First-principles data

r²SCAN+rVV10 run on a free-standing (110) film of 8 cation layers cut from cubic (Fm-3m) ZrO2, with 2 H2O taken up on each face per 36 Å² cell (remark: not checked against measurements; the film left that phase as it relaxed, and what it became depends on the search) finished: mean d(M–H2O) for surface H2O bonded to 1 cation = 2.25 Å, avg. H2O Bader charge (at the surface, bound to 1 cation) = 0.02 e